When Zr2TiNi2Pd2As4 [#6] is calculated with DFT (r2SCAN), the N(EF) is 0.12 per eV per atom.
When rhombohedral Ba2BiTaO6 is calculated with DFT (r2SCAN), the Bi quadrupolar coupling magnitude is 5.67 MHz, the Bi NQR frequency ν_NQR (highest line) is 0.944 MHz, the electric field gradient Vzz at Ta is 1.46 ×10²¹ V/m², the η of the EFG at Ta is 0.00, the Ta quadrupolar coupling magnitude is 112 MHz and the Ta NQR frequency ν_NQR (highest line) is 24.0 MHz.
We ran r²SCAN+U on KVO(PO4) (potassium vanadyl phosphate) [#19] and found that its electric field gradient Vzz at K is -1.59 ×10²¹ V/m², its η of the EFG at K is 0.13, its K quadrupolar coupling magnitude is 2.32 MHz, its K NQR frequency ν_NQR (highest line) is 1.16 MHz, its electric field gradient Vzz at V is 6.48 ×10²¹ V/m² and its η of the EFG at V is 0.14.
We ran DFT (r2SCAN) on Ag6HgF12 (silver mercury fluoride) [#148] and found that its average Bader charge of Ag is 1.12 e, its average Bader charge of Hg is 1.37 e and its average Bader charge of F is -0.68 e.
When ScHTe [#187] is calculated with DFT (r2SCAN), the enthalpy of formation is -1.1 eV atom⁻¹.
When ScSeS [C2/m] is calculated with DFT (r2SCAN), the average Bader charge of Sc is 1.85 e, the average Bader charge of Se is -0.58 e and the average Bader charge of S is -1.27 e.
When Rb4B9Se9 [#2] is calculated with hybrid DFT (HSE06), the calculated direct band gap is 3.28 eV and the calculated electronic band gap Eg with SOC included is 3.18 eV.
We ran hybrid DFT (HSE06) on Zr3O3N2 [Cmc21] and found that its calculated energy band gap is 4.1 eV.
We ran r²SCAN+rVV10 on C20H20CdN2O8 [#2] and found that its C24 is -0.2 GPa, its C25 is -0.2 GPa, its C26 is -1.7 GPa, its C34 is 22.3 GPa, its C35 is -9.8 GPa and its C36 is -5.7 GPa.
We ran DFT (r2SCAN) on CaRhPt [Imma] and found that its Rh 4d orbital occupancy per atom is 8.5, its EF-referenced center of mass of the occupied Rh 4d partial DOS is -2.12 eV, its Pt 5d orbital occupancy per atom is 9.1 and its EF-referenced center of mass of the occupied Pt 5d partial DOS is -3.41 eV.
We ran DFT (r2SCAN) on the Y-Pd-In compound Y2Pd2In [#15] and found that its calculated energy band gap is 0.0 eV.
We ran DFT (r2SCAN) on SrRhPtGe2 (strontium rhodium platinum germanide) [#129] and found that its C11 is 176 GPa, its C12 is 82.5 GPa, its C13 is 89.5 GPa, its C33 is 154 GPa, its C44 is 55.4 GPa and its C66 is 52.9 GPa.